With PBEsol ΔSCF on HSE06 geometries, we obtain for a Hf atom (bonded to 6 O at 2.00 to 2.23 Å; 2.7 Å from the defect's centre; 3.3 Å into the amorphous HfO2 from the interface) at an O vacancy (charge +2; 5.1 Å into the amorphous HfO2 from the interface) in a stack of a-HfO₂ on a-Al₂O₃ (remark: atoms' shifts narrowly missed their lab check; one small model of the interface; includes a wider rearrangement of the stack; the frozen core made Hf's shifts 21% too large in test molecules) a Hf 4f core-level shift relative to the same atom in the defect-free structure of 0.25 eV, an initial-state Hf 4f binding energy shift relative to the same atom in the defect-free structure of 0.23 eV and a final-state contribution to the Hf 4f core-level shift relative to the same atom without the defect of 0.02 eV.
With TASK on r²SCAN geometries, we obtain for GaSb (F-43m) with S replacing 3.12% of the Sb atoms (5.5×10²⁰ cm⁻³) (neutral dopant repeated periodically, cell clamped at the dopant-free r2SCAN+rVV10 lattice, SO coupling ignored) (remark: not checked against measurements; the sampled k-points may miss some valleys) an EF relative to the CB edge (undoped host, equal number of excess electrons, jellium countercharge) of 0.540 eV.
Calculations on the reaction CoCp(CO)2 → Co(C5H5)(CO)* + CO (neutral ligand's displacement) on hydroxyl-covered α-Al₂O₃(0001) surface bearing 15.3 bridging OH groups nm⁻² (1.37 nm² surface cell) with transition-state theory on rev-vdW-DF2//r²SCAN+rVV10 (remark: not checked against measurements; a spin crossing wasn't calculated; a structure isn't fully relaxed; its electronic state is in doubt) yield a log rate (base 10, s⁻¹ per free site) with the gas at 1 Torr as the initial state, at 100 °C of -15.4, a log rate (base 10, s⁻¹ per free site) with the gas at 1 Torr as the initial state, at 200 °C of -11.9, a log rate (base 10, s⁻¹ per free site) with the gas at 1 Torr as the initial state, at 300 °C of -9.6, a log rate (base 10, s⁻¹ per free site) with the gas at 1 Torr as the initial state, at 400 °C of -8.0, a log10 of the rate constant in s⁻¹ from the adsorbed state at 100 °C of -11.0 and a log10 of the rate constant in s⁻¹ from the adsorbed state at 200 °C of -5.8.
Calculations on Sc on Ti's site in TiN (space group Fm-3m) (rich limits set by the pure elements or spontaneous vacancies, ignoring other compounds) with PBEsol on r²SCAN geometries (remark: not checked against measurements) yield a heat of solution of bulk scandium at the Ti-rich limit of -1.31 eV and a heat of solution of bulk scandium at the N-rich limit of -3.85 eV.
With rev-vdW-DF2, we obtain for HCHO(ads) → HCO(ads) + H(ads) on Mo(110) at a PhEt precoverage of 1.7 nm⁻² (1.75 nm² cell, PhEt: ethylbenzene) (remark: this method missed its lab check on clean surfaces' barriers; the search may have missed a lower arrangement of the layer) a forward activation barrier from the adsorbed reactant of 0.39 eV and a reverse activation barrier from the separately adsorbed products of 0.88 eV.
Calculations on the etch step *TiF + HF(g) → *TiF-F + H (on 1 O) (HF splitting its H-F bond) on (110)-oriented rutile TiO₂ whose fluorinated surface holds 5.2 terminal and 5.2 bridging F ligands per square nanometre (1.15 nm² surface cell) with HSE06-D3(BJ)//r²SCAN+rVV10 (remark: not checked against measurements; sensitive to the slab's thickness; the surface is metastable, as it has a lower form) yield a pre-reaction adsorption energy, negative for a bound state of -0.24 eV and a ΔE from the separated reactants to the product of 0.87 eV.
Calculations on K on Mg's site in MgZn7Se8 (space group F-43m) (an ordered alloy, in the growth that favours it most, with chemical potentials relative to the elements of -2.18 eV for K and -2.81 eV for Mg) with r²SCAN with HSE06 band edges (remark: not converged with the cell's size; not checked against measurements) yield a formation energy in the +3 charge state with the Fermi level at the valence band maximum of 2.71 eV, a formation energy in the +1 charge state with the Fermi level at the valence band maximum of 2.20 eV, a formation energy in the -1 charge state with the Fermi level at the valence band maximum of 3.40 eV and an E_form (EF at midgap) of 2.15 eV.
With RPBE//r²SCAN+rVV10, we obtain for the reaction Sc(hfac)2* + Hhfac(g) → Sc(hfac)3* + H* (on O) at a top Sc atom (originally bonded to 5 O) on clean Sc₂O₃(111), bixbyite (D5_3) structure (1.67 nm² surface cell) (remark: not checked against measurements; a state may be metastable; crowded by its periodic images; the last uptake includes an O atom's return to its site) an energy of reaction for ligand uptake of -0.16 eV.